First-principles data

(110)-oriented LiSi₂N₃ surface [Cc] | r2SCAN (remark: may be polar) | surface energy: 2.67 J/m²
(100)-oriented Zr₄CoPd₄Pb₄ surface [P4̄2m] | r2SCAN | work function: 3.94 eV
Mn₃RuSi [P2₁2₁2₁] | r2SCAN | net moment: 0.00 μB per atom
PrCuO₃ [R3̄c] | r2SCAN+U (remark: 4f moments left out) | net moment: 0.00 μB per atom
CaTiVCoCu [Imm2] | r2SCAN | energy of formation: 0.16 eV per atom
CrMn7BeAl3B8 [Pmm2] | r2SCAN | density: 5.45 g/cm³ | cohesive energy: 4.86 eV/atom | states at Fermi level: 0.396 per eV per atom
SrW₅Si₃ [Imma] | r2SCAN | volume: 17.9 Å³ per atom
FeRh₂H [Immm] | r2SCAN | net moment: 1.02 μB per atom